First-principles data

silicon native-oxide cluster Si(OSiH3)(SiH3)2-H: hydrolytic Si-H cleavage by water assisted by NH3 in aqueous solution, extra explicit waters: 3, etchant: 1 M, mechanism: associative | ωB97M-V/C-PCM//B3LYP-D4 (remark: this method missed its lab check; the change with temperature is unreliable) | log10 of the reaction rate per bond in 1/s from the Eyring equation at 80 °C with 1 M etchant: 0.4
non-crystalline Ga-Zn oxide of metal composition Ga:Zn = 2:1, Ga atom (with a share of the trapped electrons; neighbours O at 1.86, 1.88 and 1.90 Å; nearest metal Ga at 2.43 Å; 4.04 Å from the defect) at interstitial H (charge -1; as a hydroxyl; nearest metals Ga at 2.5 Å, Ga at 2.5 Å, Ga at 2.6 Å, Ga at 3.0 Å and Ga at 3.1 Å) | r2SCAN (remark: a learned potential made the glass; metals trap two of the electrons; includes a lasting rearrangement of the glass) | gain ΔN_s in sphere-integrated s-state occupation, referenced to the same atom in the defect-free system: 0.09
non-crystalline Ga-Zn oxide of metal composition Ga:Zn = 5:1, Zn atom (bonded to 3 O and 1 H; to 4 O without the defect; 1.79 Å from the defect) at an O vacancy with one H 2.2 Å away (charge -1; as H on metal; the missing O was bonded to 2 Ga and 1 Zn; the metals nearest to the vacant site are Ga at 1.6 Å, Ga at 1.7 Å, Zn at 2.4 Å, Ga at 3.0 Å and Ga at 3.1 Å) | LAK on r2SCAN geometries (remark: such values missed their lab check; a learned potential made the glass; metals trap two of the electrons) | QCC C_Q for Zn-67: -25.0 MHz
clean Rh(111) surface, N atom (bonded to 2 C and Hf) of intact adsorbed HfCp(NMe2)3, surface coverage 1.01 nm⁻² | r2SCAN on r2SCAN+rVV10 geometries (remark: partly dissociated, with a bond stretched by over 18%; the hole is probably overscreened in this small cell; a charge-transfer final state, so the main line may lie higher) | net Bader charge of the core-ionized nitrogen atom, core-hole charge included: -1.19 e | Bader electron gain ΔN of the adsorbate in response to core ionization (overestimates the transferred charge): 0.81
HfO2 (space group Pca21), F_{O}–C_{O} pair, charge +2, spin 1/2, on the O site with 3 Hf at a mean 2.10 Å and the O site with 3 Hf at a mean 2.10 Å, about C1 symmetry, nucleus: F with 3 Hf at 2.15 to 2.43 Å, part of the defect, 2.76 Å from the atom with the most spin | HSE06 (remark: the electron may be partly the host's own) | integrated spin magnetization in the atom's Voronoi volume: 0.018 electrons | PAW-sphere s spin population of the atom: 0.001 electrons | p-projected spin magnetization within the atom's PAW sphere: 0.007 electrons
β-ZrF4(100) slab with one ZrF4 unit added, reaction Zr(OCH3)* + F* + Si(CH3)3(OCH3)(g) → Zr(OCH3)2* + SiF(CH3)3(g) at the added Zr atom (originally bonded to 6 F), surface unit cell of 1.54 nm² | rev-vdW-DF2//r2SCAN+rVV10 (remark: not checked against measurements; a state may be metastable) | reaction energy of ligand uptake: -0.42 eV
single B atom inserted into amorphous Al60Ti40, in one cell, at the most stable site, with nearby atoms Al 2.19, Al 2.23, Ti 2.31, Ti 2.32, Al 2.37, Ti 2.38, Ti 2.60 Å away | r2SCAN (remark: a learned potential made the glass) | atoms-in-molecules (AIM) net charge on the B atom: -2.56 e | B partial volume (approx.): 0.7 Å³ | change in net moment of the cell on inserting boron: -0.85 μB | max. displacement u_max of the host atoms (reached by Ti): 0.37 Å
β-Si3N4(0001) surface with 6.0 NH2/nm² and 6.0 NH/nm², reaction N-SiH2(NMe2)* + NH3 → N-SiH2(NH2)* + HNMe2 (co-reactant's ligand exchange; following N-H* + SiH2(NMe2)2 → N-SiH2(NMe2)* + HNMe2; the grafted Si is bonded to one NH of the surface), 1.50 nm² surface cell | transition-state theory on rev-vdW-DF2//r2SCAN+rVV10 (remark: r2SCAN+rVV10 missed its lab check on barriers) | decadic logarithm of the unimolecular rate constant (s⁻¹) for reaction of the adsorbed complex at 300 °C: -1.4 | decadic logarithm of the unimolecular rate constant (s⁻¹) for reaction of the adsorbed complex at 400 °C: 0.3
the reaction SiCl2N(CH3)2* → N(CH3)2* + SiCl2* on Mo/Si-terminated tetragonal MoSi2(110) | harmonic transition-state theory on RPBE//rev-vdW-DF2 | base-10 logarithm of the forward reaction rate constant in s⁻¹ at 200 °C: 3.2 | base-10 logarithm of the forward reaction rate constant in s⁻¹ at 300 °C: 5.0 | base-10 logarithm of the forward reaction rate constant in s⁻¹ at 400 °C: 6.2 | 300 °C reverse rate constant per site at unit coverages, log10(k/s⁻¹): 5.3
Bi on Mo's site in free-standing monolayer 2H-MoSe2 | rev-vdW-DF2 (remark: such values missed their lab check) | transition level ε(0/1+) measured from the VBM: -0.02 eV | transition level ε(0/1+) measured down from the CBM: 1.51 eV | absolute (+1/0) transition level (vacuum level = 0): -5.55 eV | transition level ε(1-/0) measured from the VBM: 0.75 eV | transition level ε(1-/0) measured down from the CBM: 0.74 eV | absolute (0/-1) transition level (vacuum level = 0): -4.78 eV
near-interfacial V_Si center in a Si2N2O-on-Si(001) stack, Δz = 5.0 Å into Si from interface 2, site with coordination 4 (all Si) | HISS (remark: one site in one model; shallow levels aren't counted; a nearby site is lower; a lower state of another sort isn't counted; its rebonding leaves an atom further out short of a bond) | most stable defect charge state with the Fermi energy at the top of the silicon valence band: 2 e | charge state of lowest formation energy at the Si conduction band minimum: -1 e
non-crystalline Ga-Zn oxide of metal composition Ga:Zn = 1:5, O atom (neighbours Ga at 1.88 Å (which has 4 O), Zn at 1.91 Å (4 O), Zn at 2.04 Å (5 O), Zn at 2.12 Å (5 O)), quenched sample no. 3, free of defects, convolved with a 1 eV broadening function, energies calibrated on the observed peak of ZnO | LAK with a full core hole on r2SCAN geometries (remark: such values missed their lab check; a learned potential made the glass) | oxygen K-edge photoabsorption onset (defined by σ reaching 0.25 Mb): 532.18 eV | centroid energy of the O K-edge absorption spectrum between 528 and 548 eV: 538.61 eV | E_peak of the O K-edge absorption (single peak): 535.3 eV
α-Al2O3 (space group R-3c), La on Al's site next to a vacancy of O, net spin 0 μB at charge 0 and 1 μB at charge -1 | r2SCAN (remark: this method missed its lab check) | transition level ε(1-/0) measured from the VBM: 6.10 eV | transition level ε(1-/0) measured down from the CBM: 1.05 eV
Ge(001)–GeO2 interface model 2, O atom (bonded to 2 Ge at 1.75 Å with an angle of 123°; 3.7 Å from the defect's centre; 1.8 Å into the amorphous GeO2 from the interface) at a Ge dangling bond (backed by three Ge) (charge 0; spin moment 1 μB; at the interface) in a stack | PBEsol ΔSCF on HSE06 geometries (remark: atoms' shifts narrowly missed their lab check; one small model of the interface) | O 1s binding-energy shift excluding final-state screening, vs. the same atom with no defect: -0.11 eV | final-state relaxation contribution to the O 1s BE shift vs. the same atom with no defect: -0.04 eV
ScAl (space group Pm-3m), Ga in solid solution, rich limits from the elemental reference phases or the onset of spontaneous vacancy formation, neglecting secondary compound phases | RPBE on r2SCAN geometries (remark: the same calculation in r2SCAN missed its lab check; this route is in doubt) | Q (V_Sc mechanism, equilibrium, Sc-rich, from the most stable site): 3.95 eV | equilibrium E_a for Al-vacancy-assisted diffusion from the ground-state site, Sc-rich: 2.72 eV | equilibrium E_a for Sc-vacancy-assisted diffusion from the ground-state site, Al-rich: 1.35 eV | Q (V_Al mechanism, equilibrium, Al-rich, from the most stable site): 3.58 eV
polar o-phase (Pca21) Hf0.5Zr0.5O2 (010) film with 6 layers of metal ions and vacuum on both sides, 2 HF adsorbed for every 27 Å² of each face, alternately stacked Hf and Zr planes, polar direction parallel to c | HSE06 on r2SCAN+rVV10 geometries (remark: not checked against measurements; the bare film is only metastable; sensitive to the arrangement of H) | ionisation energy change ΔIE from the bare film (bulk band-edge reference, two-face average): 0.31 eV
one F atom on free-standing monolayer h-BN with a four-atom hole (one N and its three neighbours) | transition-state theory on HSE06-D3(BJ) on r2SCAN+rVV10 geometries (remark: not checked against measurements; bonds of the sheet break open; a lower site may be missing; only between two bound sites, not for getting free; leaving the opening costs more; rough, by a factor of ten or more; no tunnelling) | decimal logarithm of the 25 °C crossing rate in s⁻¹ over the through-sheet barrier from the as-landed state: 1.3 | decimal logarithm of the 400 °C crossing rate in s⁻¹ over the through-sheet barrier from the as-landed state: 7.6
an adlayer of C2H5 on Al-terminated Ni2Al3(10-11), 1.21 nm² cell | RPBE//rev-vdW-DF2 (remark: not checked against measurements) | mean reaction energy per adsorbate for forming the adlayer from CH4(g) and H2(g), at 6.6 nm⁻²: 1.72 eV | mean reaction energy per adsorbate for forming the adlayer from CH4(g) and H2(g), at 8.3 nm⁻²: 2.03 eV
the reaction CH3CH2I* → CH2CH2I* + H* on Ru(0001) precovered with 9.8 O per nm², 1.02 nm² cell | optB88-vdW//rev-vdW-DF2 (remark: the same calculation in rev-vdW-DF2 missed its lab check on clean surfaces' barriers; the barrier may be too high, as the path starts above the reactants' lowest state) | E_a from the adsorbed reactant: 1.38 eV | reverse activation barrier from the separately adsorbed products: 0.55 eV
c-BN, migration of the Sn_{B}–V_{B} pair, path: the lowest for long-range travel, charge -2 | r2SCAN (remark: not checked against measurements) | diffusion barrier at -1.5% volume change under isotropic (hydrostatic) strain: 4.204 eV | diffusion barrier at +1.5% volume change under isotropic (hydrostatic) strain: 4.105 eV | minimum hopping barrier among orientations at ε_biaxial = -2% in the (001) plane: 4.300 eV | minimum hopping barrier among orientations at ε_biaxial = +2% in the (001) plane: 4.007 eV | activation energy for migration in the most favorable orientation, uniaxially stressed along [110] to -1% strain: 4.295 eV | activation energy for migration in the most favorable orientation, uniaxially stressed along [110] to +1% strain: 4.083 eV
FeCl2 (10-14) surface, reaction Fe* + 2 Cl* + 2 CH3CN(g) → Fe vacancy + FeCl2(CH3CN)2(g) at a top Fe atom (originally bonded to 5 Cl), surface unit cell of 1.50 nm² | RPBE//r2SCAN+rVV10 (remark: not checked against measurements; includes a rearrangement of the surface; its electronic state is in doubt; the vacancy's form may be peculiar to r2SCAN+rVV10) | overall ΔE per removed atom: -1.07 eV
elementary step CHCHCHCHCHO* + O* → CHCHCHCHCO* + OH* on Pt(111) | rev-vdW-DF2 | length of the breaking C-H bond in the transition state: 1.52 Å | transition-state H–O distance for the bond being formed: 1.10 Å | ν_imag of the transition state (magnitude, slab frozen): 464 cm^-1 | q_Bader(ads) at the TS: -0.47 e | zero-point energy contribution to the forward activation barrier: -0.16 eV
a-SiOₓ, x = 1.75, with a single Mg interstitial, defect charge +2, energetically preferred site of each cell, arithmetic mean over cells | r2SCAN (remark: this method missed its lab check; the glass is a bond-switching model) | first-neighbour distance of the Mg atom: 2.02 Å
(111)-oriented TiN with O on every N site of the next growth layer and H attached to one of every three such O atoms, Si atom (in SiH3; bonded to 3 H, and to O of the surface) of the adsorbed product of the step O-H* + SiH3(NiPr2) → O-SiH3* + HNiPr2, surface coverage 1.08 nm⁻² | PBEsol ΔSCF on r2SCAN+rVV10 geometries (remark: its lab check passed, but had no case like this; an idealized termination; the product may have lower forms) | Si 2p3/2 BE (vs. E_F, one-point calibration to experiment): 101.52 eV